First-principles data

Within r²SCAN+rVV10, calcium-doped ZnO, hexagonal BN-like polymorph with planarity enforced, 25% cation-site doping (wz (0001) in-plane lattice, ε∥ = +3%, 1 SQS, Zn36Ca12O48) is found to have an effective coordination number of Zn of 3.8, a mean bond length of Zn of 1.990 Å, an effective coordination number of Ca of 4.8, a mean bond length of Ca of 2.224 Å, an effective coordination number of O of 3.8 and a mean bond length of O of 2.035 Å.

Within r²SCAN+rVV10, Zn0.67Mg0.33O, layered hexagonal, buckling suppressed by constraint, Ga dopant on 8.33% and compensating V_cation on 4.17% of cation sites (zero stress, one Zn26Mg16Ga4O48 special quasirandom structure (SQS)) is found to have an effective coordination number of Zn of 4.6, a mean bond length of Zn of 2.031 Å, an effective coordination number of Mg of 4.6, a mean bond length of Mg of 2.017 Å, an effective coordination number of Ga of 4.4 and a mean bond length of Ga of 1.914 Å.

zinc blende ZnS doped with 33.3% Cd on the cation sites (zero stress, one Zn32Cd16S48 special quasirandom structure (SQS)) was studied in r²SCAN+rVV10, where its effective coordination number of Zn equals 4.0, its mean bond length of Zn equals 2.337 Å, its effective coordination number of Cd equals 4.0, its mean bond length of Cd equals 2.514 Å, its effective coordination number of S equals 3.9 and its mean bond length of S equals 2.381 Å.

ZnO, layered hexagonal, buckling suppressed by constraint, La dopant on 12.5% and compensating V_cation on 6.25% of cation sites (zero stress, one Zn39La6O48 special quasirandom structure (SQS)) was studied in r²SCAN+rVV10, where its effective coordination number of Zn equals 3.9, its mean bond length of Zn equals 2.001 Å, its effective coordination number of La equals 5.1, its mean bond length of La equals 2.373 Å, its effective coordination number of O equals 3.5 and its mean bond length of O equals 2.020 Å.